Simulation summary

MgMn3Pd4 (Fmmm) was studied in r²SCAN, where its net magnetic moment μ equals 0.0 μB per atom.
Within r²SCAN, orthorhombic V13Al3 (Amm2, No. 38) is found to have a net magnetic moment μ of 0.0 μB per atom.
orthorhombic Hf27P16 (Immm, No. 71) was studied in r²SCAN, where its net magnetic moment μ equals 0.0 μB per atom.
Within r²SCAN, orthorhombic LiCuPtO4 (Imma, No. 74) is found to have a net magnetic moment μ of 0.0 μB per atom.
trigonal PbNiAtO6 (P312, No. 149) was studied in r²SCAN+U, where its net magnetic moment μ equals 0.0 μB per atom.
Within r²SCAN, Y5Ga4 (C2/m) is found to have a net magnetic moment μ of 0.2 μB per atom.
Within r²SCAN, Na3Sc2PuS6 (C2/m) is found to have a net magnetic moment μ of 0.0 μB per atom.
Within r²SCAN+rVV10, tetragonal Ce2NiBi4 (P-4m2, No. 115) is found to have a net magnetic moment μ of 0.0 μB per atom.
Within r²SCAN, CsRb2NpF8 (I-4m2) is found to have a net magnetic moment μ of 0.2 μB per atom.
Within r²SCAN, rhombohedral K7N12Cl (R-3, No. 148) is found to have a net magnetic moment μ of 0.3 μB per atom.
FeAsO4 (Imma) was studied in r²SCAN+U, where its net magnetic moment μ equals 0.0 μB per atom.
trigonal Cr5Se8 (P-3m1, No. 164) was studied in r²SCAN, where its net magnetic moment μ equals 0.6 μB per atom.
Within r²SCAN, orthorhombic SrCaCuO3 (Imm2, No. 44) is found to have a net magnetic moment μ of 0.0 μB per atom.
FeNi2Ir3 (C2/m) was studied in r²SCAN, where its net magnetic moment μ equals 0.0 μB per atom.
Within r²SCAN, monoclinic Sc6CS2 (P21/c, No. 14) is found to have a net magnetic moment μ of 0.1 μB per atom.
Within r²SCAN, cubic Gd3AlO (Pm-3m, No. 221) is found to have a net magnetic moment μ of 0.0 μB per atom.